Calculated properties

1. Ag₂CuSn (Pmn2₁), at 10 GPa: GGA-PBEsol volume 16 Å³ per atom
2. NiTiCl₆ (R3), -3% biaxial strain in the (0001) plane: rev-vdW-DF2 volume 21 Å³ per atom
3. V₂Ni (Fm3̄m), at 12 GPa: LDA volume 13 Å³ per atom
4. ScLuAl2O6 (P-3m1), at 5 GPa: GGA-PBEsol volume 10 Å³ per atom